## monoclinic ZrO2, defect pair of a vacant O site and Ti replacing Zr, charge -1, spin 1/2, on the O site with 3 Zr at a mean 2.09 Å, about C1 symmetry, nucleus: Zr with 6 O at 2.04 to 2.29 Å, 3.85 Å from the atom with the most spin
HSE06 results
remark: hardly checked against measurements for such a metal; the isotropic part lacks core polarization
⁹¹Zr anisotropic hyperfine coupling constant b (A∥ = a + 2b): 3.98 MHz